Simulation summary

formula; symmetry; case; theory; emission width at 300 K (hole capture at charge -1) [eV]
zincblende GaP; F-43m; rhodium on the gallium site; DD-RSH-CAM; 0.28